Calculated properties

r2SCAN on HSE06 geometries gives the Cl–Be complex (Cl(C)–Be(Si)) in 4H-SiC (4H polytype, charge 0, spin 1/2, on the hexagonal site of C and the quasi-cubic site of Si, about C1 symmetry, nucleus: C with 4 Si at 1.83 to 1.90 Å, 1.83 Å from the atom with the most spin, the lower in isotropic coupling's size of 2 such) (remark: in a test radical the isotropic part was over 25% off the all-electron value) an A_iso(¹³C) of 26.7 MHz and a dipolar part of the ¹³C hyperfine interaction, (A∥ − A_iso)/2 of 2.41 MHz.
ωB97M-V/SMD//B3LYP-D4 predicts that Ge-O bond scission in GeF3-OSi(OH)3 (Ge silicate cluster model) by H2O2 in water without O-O bond cleavage (3 additional explicit water molecules, 1 M etchant, associative pathway, not the lowest path found) (remark: this method missed its lab check; rough, as a constrained structure stands in for a saddle) has a Δ‡G at 25 °C (greatest increase from the reactants or any preceding local minimum) of 46.8 kJ/mol.
r2SCAN predicts that P on W's site in amorphous W4N (mean over sites) (remark: a learned potential made the glass) has a P Bader charge of -1.01 e, a V_Bader(P) of 16.2 Å³, a μ(P) of 0 μ_B and a nearest-neighbor distance of P of 2.42 angstrom.
rev-vdW-DF2 gives the reaction Rh(acac)(cod)* → Rh(cyclo[CH2CH2CHCHCH2CHCHCH])(acac)* + H* on Rh(211) precovered with 7.3 CO per nm² (1.78 nm² cell, acac: acetylacetonate, cod: 1,5-cyclooctadiene) (remark: this method missed its lab check on clean surfaces' barriers) a forward activation barrier from the adsorbed reactant of 1.44 eV.
HSE06 predicts that P on Si's site with added H near the interface of HfSiO4 on Si(001) (3.2 Å into the Si from interface 1, the upper (001) face of Si against HfSiO4) (remark: one site in one model; its depth differs with its charge) has a net spin polarization N↑ − N↓ in charge state +1 of 1 μ_B and a largest local magnetic moment by Hirshfeld analysis, on Si, charge state +1 of 0.07 μ_B.
RPBE on r2SCAN geometries gives Ir on Ti's site in TiN in Fm-3m (remark: not checked against measurements) an Ir impurity formation energy, referenced to bulk Ir and bulk Ti of 6.34 eV.
r2SCAN with a full core hole gives an O atom (neighbours Zn at 2.03 Å (which has 4 O), In at 2.08 Å (5 O), Zn at 2.09 Å (5 O), In at 2.20 Å (6 O)) in amorphous In-Ga-Zn-O (In:Ga:Zn = 1:3:6) (quenched structure 5, no defects, broadening of 1 eV, energy axis shifted so the ZnO peak matches experiment) (remark: such values missed their lab check; a learned potential made the glass) an E_onset (O K-edge, σ = 0.25 Mb) of 531.55 eV, an intensity-weighted mean energy of the O K-edge absorption (528–548 eV) of 538.31 eV, an O K-edge XAS peak position (1st of 2 peaks) of 534.0 eV and an energy of the 2nd of 2 maxima in the oxygen K-edge X-ray absorption spectrum of 538.6 eV.
r2SCAN gives an O atom (bonded to 1 In and 2 Ga; 3.22 Å from the defect) at an O vacancy (charge +2; the missing O was bonded to 3 Ga; nearest metals Ga at 1.8 Å, Ga at 2.3 Å, Ga at 2.4 Å, Ga at 2.5 Å and In at 3.5 Å) in amorphous ternary oxide containing indium and gallium in a mole ratio of 1 to 5 (remark: not checked against measurements; a learned potential made the glass; without the cell's charged background, about 0.2 eV higher per unit of positive charge; with the core hole its sign may differ) an initial-state ΔBE(O 1s) vs. the O mean in the defect-free film of 0.43 eV and an O 1s BE shift (initial state only, same atom, defective minus pristine) of 0.22 eV.